crystal & system & theory & remark & electron kinetic energy at the ionisation cross-section peak (E$_{peak}$) [eV] \\
\hline
gaseous GeF2I2 & name: difluorodiiodogermane & binary-encounter-Bethe (BEB) theory on G0W0 levels//ωB97X-D3(BJ) & not checked against measurements & 68 \\
gaseous HCOOH & name: formic acid & binary-encounter-Bethe (BEB) theory on G0W0 levels//ωB97X-D3(BJ) & not checked against measurements & 95 \\
gaseous AlMe2(OAc) & name: (acetato)dimethylaluminium & binary-encounter-Bethe (BEB) theory on G0W0 levels//ωB97X-D3(BJ) & not checked against measurements & 76 \\